PBEsol run on ordered Ge0.5Si0.5O2 in Pmn2_1, no. 31 finished: lowest Γ-point phonon frequency excluding acoustic modes (imaginary reported as negative) = 177.8 cm^-1
PET-OMat-S (machine-learned potential) run on LiMgPdAu in F-43m, no. 216 finished: lowest Γ-point phonon frequency excluding acoustic modes (imaginary reported as negative) = 122.1 cm^-1
MACE-MPA-0 (machine-learned potential) run on CoPtSSe in P-6m2, no. 187 (remark: not the ground state) finished: lowest Γ-point phonon frequency excluding acoustic modes (imaginary reported as negative) = -65.36 cm^-1
PBEsol run on ScGa2AlN4 in Cmmm, no. 65 finished: lowest Γ-point phonon frequency excluding acoustic modes (imaginary reported as negative) = 140.5 cm^-1
PET-OMat-S (machine-learned potential) run on GaS, two-dimensional structure, under an in-plane biaxial strain of +2.4% finished: lowest Γ-point phonon frequency excluding acoustic modes (imaginary reported as negative) = 63.93 cm^-1
LDA run on InGaPSb in Pmm2, no. 25, -1% equibiaxial strain in (001) finished: lowest Γ-point phonon frequency excluding acoustic modes (imaginary reported as negative) = 46.07 cm^-1
SevenNet-l3i5 (machine-learned potential) run on InGaZnO4 in R3m, no. 160 finished: lowest Γ-point phonon frequency excluding acoustic modes (imaginary reported as negative) = 84.81 cm^-1
PBEsol run on antifluorite K2Se, +3% equibiaxial strain in (001) finished: lowest Γ-point phonon frequency excluding acoustic modes (imaginary reported as negative) = 109.2 cm^-1, ε∞ (isotropic average) = 3.361, orientationally averaged refractive index in the long-wavelength limit = 1.833, birefringence Δn (ne − no) = -0.001
PET-OMat-S (machine-learned potential) run on InGaAlP3 in P3m1, no. 156 finished: lowest Γ-point phonon frequency excluding acoustic modes (imaginary reported as negative) = 40.84 cm^-1
PBE run on NiMo in P4/mmm finished: lowest Γ-point phonon frequency excluding acoustic modes (imaginary reported as negative) = 175.3 cm^-1
PBE run on rutile SnO2, ε_[001] = -0.75%, uniaxial finished: lowest Γ-point phonon frequency excluding acoustic modes (imaginary reported as negative) = 109.0 cm^-1
MACE-MPA-0 (machine-learned potential) run on CdZnSeTe in R3m, no. 160, +1.2% equibiaxial strain in (10-10) finished: lowest Γ-point phonon frequency excluding acoustic modes (imaginary reported as negative) = 36.42 cm^-1
SevenNet-l3i5+D3(BJ) (machine-learned potential) run on HfSSe in P3m1, +6.75% shear strain between [1-100] and [0001] finished: lowest Γ-point phonon frequency excluding acoustic modes (imaginary reported as negative) = 112.5 cm^-1
SevenNet-l3i5+D3(BJ) (machine-learned potential) run on Cd2SSe in R3m, -3% biaxial strain in the (0001) plane finished: lowest Γ-point phonon frequency excluding acoustic modes (imaginary reported as negative) = 25.08 cm^-1
PET-OMat-S+D3(BJ) (machine-learned potential) run on ordered In0.25Ga0.75Te in P3m1, no. 156 finished: lowest Γ-point phonon frequency excluding acoustic modes (imaginary reported as negative) = 20.83 cm^-1
PET-MAD-S 1.6 (machine-learned potential) run on ordered Sn0.5Ge0.5O2, two-dimensional structure, uniaxial ε = +1.6% along the shortest lattice translation finished: lowest Γ-point phonon frequency excluding acoustic modes (imaginary reported as negative) = 126.1 cm^-1
MEAM (force field) run on TiN, ε_[001] = +2%, uniaxial finished: lowest Γ-point phonon frequency excluding acoustic modes (imaginary reported as negative) = 406.6 cm^-1
PET-OMAD-S (machine-learned potential) run on Ag2Cd in I4/mmm, no. 139, +1.5% equibiaxial strain in (001) finished: lowest Γ-point phonon frequency excluding acoustic modes (imaginary reported as negative) = 123.3 cm^-1
r2SCAN run on Sr2HfSnO6 in Fm-3m, no. 225 finished: lowest Γ-point phonon frequency excluding acoustic modes (imaginary reported as negative) = -159.3 cm^-1, ε∞ (isotropic average) = 3.890, orientationally averaged refractive index in the long-wavelength limit = 1.972, birefringence Δn (ne − no) = 0.000
PBE run on wurtzite InN in P63mc finished: lowest Γ-point phonon frequency excluding acoustic modes (imaginary reported as negative) = 84.19 cm^-1
EDIP (force field) run on 2H-SiC in P6_3mc, no. 186, +0.75% equibiaxial strain in (0001) finished: lowest Γ-point phonon frequency excluding acoustic modes (imaginary reported as negative) = 301.5 cm^-1
PBEsol run on CdGa2O4 in R3m, no. 160 finished: lowest Γ-point phonon frequency excluding acoustic modes (imaginary reported as negative) = 26.83 cm^-1
PBE+D3 run on wurtzite BeO finished: lowest Γ-point phonon frequency excluding acoustic modes (imaginary reported as negative) = 327.8 cm^-1
PET-OMat-S (machine-learned potential) run on hexagonal CdSe, +2% [0001] uniaxial strain, lateral dimensions fixed finished: lowest Γ-point phonon frequency excluding acoustic modes (imaginary reported as negative) = 38.65 cm^-1